First-principles data

Be₂Zn₂S₃Se (space group P3m1) by PET-MAD-S 1.6 (machine-learned potential) => E_form -1.01 eV atom⁻¹
NaAs₃O₄Br₂ (space group Amm2) by r²SCAN => E_form -1.11 eV atom⁻¹
BaCa₄Te₃Se₂ (space group Cm), biaxial ε∥ = -1.2%, (010) plane by PET-OMat-S (machine-learned potential) => mean atomic volume 31.9 Å³ per atom
In3AlP4 (space group Cmmm) by HSE06 => D(E) averaged from about 0.2 eV below to about 0.2 eV above EF 0.357 states/eV per atom